{"compound": "amorphous In-Ga-O with In:Ga = 3:1", "system": "H atom (neighbours Ga at 1.56 Å (which has 3 O), In at 2.33 Å (5 O); nearest O at 2.52 and 2.66 Å) at an O vacancy holding one H (charge +1; as H on metal; the missing O was bonded to 2 In and 2 Ga; nearest metals Ga at 1.9 Å, In at 2.3 Å, Ga at 2.4 Å, In at 2.5 Å and Ga at 3.4 Å)", "method": "HSE06 on r²SCAN geometries", "remark": "such values missed their lab check, which had only other elements; a learned potential made the glass; the structure isn't a minimum in HSE06; includes a lasting rearrangement of the glass", "quadrupole coupling C_Q of ²H [MHz]": 0.083, "field-gradient asymmetry η": 0.08}
{"compound": "amorphous Ga-Zn-O with Ga:Zn = 2:1", "system": "H atom (neighbours Ga at 1.69 Å (which has 4 O), Ga at 1.76 Å (4 O); nearest O at 2.39 and 2.39 Å) at interstitial H (charge -1; as H on metal; nearest metals Ga at 1.7 Å, Ga at 1.8 Å, Zn at 2.7 Å, Zn at 3.0 Å and Ga at 3.1 Å)", "method": "HSE06 on r²SCAN geometries", "remark": "such values missed their lab check, which had only other elements; a learned potential made the glass; usually not the lowest form at this charge", "quadrupole coupling C_Q of ²H [MHz]": 0.061, "field-gradient asymmetry η": 0.51}
{"compound": "amorphous Ga-Zn-O with Ga:Zn = 5:1", "system": "H atom (of a hydroxyl; nearest O at 0.974 and 2.01 Å; its O has Ga at 1.92 Å (which has 4 O), Ga at 2.17 Å (5 O)) at interstitial H (charge -1; as a hydroxyl; nearest metals Ga at 2.5 Å, Ga at 2.8 Å, Ga at 2.8 Å, Ga at 2.8 Å and Zn at 3.2 Å)", "method": "LAK on r²SCAN geometries", "remark": "such values missed their lab check, which had only other elements; a learned potential made the glass; metals trap two of the electrons", "quadrupole coupling C_Q of ²H [MHz]": 0.266, "field-gradient asymmetry η": 0.09}
{"compound": "amorphous In-Ga-O with In:Ga = 2:1", "system": "H atom (neighbours Ga at 1.93 Å (which has 4 O), In at 2.00 Å (5 O), In at 2.23 Å (3 O); nearest O at 2.45 and 2.52 Å) at an O vacancy with one H 2.6 Å away (charge -1; as H on metal; the missing O was bonded to 3 In and 1 Ga; the metals nearest to the vacant site are In at 1.7 Å, Ga at 2.2 Å, In at 2.2 Å, Ga at 2.5 Å and Ga at 3.5 Å)", "method": "HSE06 on r²SCAN geometries", "remark": "such values missed their lab check, which had only other elements; a learned potential made the glass; metals trap two of the electrons, and in HSE06 such forms are almost never as stable as charge +1", "quadrupole coupling C_Q of ²H [MHz]": 0.033, "field-gradient asymmetry η": 0.80}
{"compound": "amorphous Ga-Zn-O with Ga:Zn = 1:1", "system": "H atom (neighbours Ga at 1.59 Å (which has 3 O), Zn at 2.18 Å (3 O); nearest O at 2.81 and 2.85 Å) at an O vacancy holding one H (charge -1; as H on metal; the missing O was bonded to 2 Ga and 1 Zn; nearest metals Ga at 1.9 Å, Zn at 2.1 Å, Ga at 2.6 Å, Zn at 3.0 Å and Zn at 3.1 Å)", "method": "DFT (r2SCAN)", "remark": "such values missed their lab check, which had only other elements; a learned potential made the glass; metals trap two of the electrons", "quadrupole coupling C_Q of ²H [MHz]": 0.070, "field-gradient asymmetry η": 0.08}
{"compound": "amorphous In-Ga-O with In:Ga = 1:5", "system": "H atom (of a hydroxyl; nearest O at 0.981 and 1.86 Å; its O has Ga at 2.00 Å (which has 5 O), In at 2.23 Å (6 O), Ga at 2.26 Å (6 O)) at interstitial H (charge +1; as a hydroxyl; nearest metals Ga at 2.4 Å, Ga at 2.6 Å, Ga at 2.7 Å, In at 2.8 Å and In at 2.9 Å)", "method": "HSE06 on r²SCAN geometries", "remark": "such values missed their lab check, which had only other elements; a learned potential made the glass", "quadrupole coupling C_Q of ²H [MHz]": 0.243, "field-gradient asymmetry η": 0.04}
{"compound": "amorphous In-Ga-Zn oxide (In:Ga:Zn = 3:2:1)", "system": "H atom (neighbours Ga at 1.57 Å (which has 3 O), In at 2.15 Å (5 O); nearest O at 2.62 and 2.65 Å) at an O vacancy holding one H (charge -1; as H on metal; the missing O was bonded to 1 In and 2 Ga; nearest metals Ga at 1.8 Å, In at 2.4 Å, Ga at 2.8 Å, In at 3.4 Å and Ga at 3.5 Å)", "method": "DFT (r2SCAN)", "remark": "such values missed their lab check, which had only other elements; a learned potential made the glass; it may ionize in a larger cell; metals trap two of the electrons, and in HSE06 such forms are almost never as stable as charge +1", "quadrupole coupling C_Q of ²H [MHz]": 0.078, "field-gradient asymmetry η": 0.19}
{"compound": "a-In–Ga–Zn–O with cation ratio In:Ga:Zn = 5:1:6", "system": "H atom (neighbours In at 1.81 Å (which has 4 O), In at 2.19 Å (5 O); nearest O at 2.65 and 2.65 Å) at an O vacancy holding one H (charge -1; as H on metal; the missing O was bonded to 3 In and 1 Ga; nearest metals In at 2.2 Å, In at 2.6 Å, Ga at 2.7 Å, In at 2.8 Å and In at 3.3 Å)", "method": "DFT (r2SCAN)", "remark": "such values missed their lab check, which had only other elements; a learned potential made the glass; it may ionize in a larger cell; metals trap two of the electrons, and in HSE06 such forms are almost never as stable as charge +1", "quadrupole coupling C_Q of ²H [MHz]": 0.045, "field-gradient asymmetry η": 0.40}
{"compound": "a-In–Ga–Zn–O with cation ratio In:Ga:Zn = 1:4:1", "system": "H atom (neighbours Ga at 1.59 Å (which has 3 O), Ga at 1.93 Å (5 O); nearest O at 2.46 and 2.58 Å) at an O vacancy holding one H (charge -1; as H on metal; the missing O was bonded to 1 In and 3 Ga; nearest metals Ga at 1.8 Å, Ga at 2.0 Å, In at 2.5 Å, Ga at 2.5 Å and Ga at 3.1 Å)", "method": "DFT (r2SCAN)", "remark": "such values missed their lab check, which had only other elements; a learned potential made the glass; metals trap two of the electrons, and in HSE06 such forms are almost never as stable as charge +1", "quadrupole coupling C_Q of ²H [MHz]": 0.086, "field-gradient asymmetry η": 0.12}
{"compound": "amorphous In-Ga-Zn oxide (In:Ga:Zn = 2:1:3)", "system": "H atom (neighbours In at 1.90 Å (which has 5 O), In at 1.93 Å (5 O); nearest O at 2.66 and 2.70 Å) at an O vacancy holding two H (charge 0; as two H on metals; the missing O was bonded to 2 In and 2 Zn; nearest metals In at 2.2 Å, In at 2.2 Å, Zn at 2.4 Å, Zn at 3.1 Å and Zn at 3.1 Å)", "method": "HSE06 on r²SCAN geometries", "remark": "such values missed their lab check, which had only other elements; a learned potential made the glass", "quadrupole coupling C_Q of ²H [MHz]": 0.039, "field-gradient asymmetry η": 0.73}
{"compound": "a-In–Ga–Zn–O with cation ratio In:Ga:Zn = 1:3:6", "system": "H atom (neighbours Zn at 1.64 Å (which has 3 O), Zn at 1.68 Å (3 O); nearest O at 2.86 and 2.88 Å) at an O vacancy holding two H (charge +2; as one H on metal and a hydroxyl; the missing O was bonded to 4 Zn; nearest metals Zn at 1.8 Å, Zn at 2.1 Å, Zn at 2.7 Å, Zn at 2.9 Å and Ga at 3.5 Å)", "method": "HSE06 on r²SCAN geometries", "remark": "such values missed their lab check, which had only other elements; a learned potential made the glass", "quadrupole coupling C_Q of ²H [MHz]": 0.067, "field-gradient asymmetry η": 0.44}
{"compound": "amorphous In-Zn oxide (In:Zn = 1:5)", "system": "H atom (of a hydroxyl; nearest O at 0.968 and 1.93 Å; its O has Zn at 1.98 Å (which has 4 O), Zn at 2.01 Å (5 O), Zn at 2.14 Å (5 O)) at interstitial H (charge -1; as a hydroxyl; nearest metals Zn at 2.2 Å, Zn at 2.3 Å, Zn at 2.4 Å, Zn at 2.4 Å and Zn at 2.5 Å)", "method": "HSE06 on r²SCAN geometries", "remark": "such values missed their lab check, which had only other elements; a learned potential made the glass; metals trap two of the electrons, and in HSE06 such forms are almost never as stable as charge +1; includes a lasting rearrangement of the glass", "quadrupole coupling C_Q of ²H [MHz]": 0.282, "field-gradient asymmetry η": 0.02}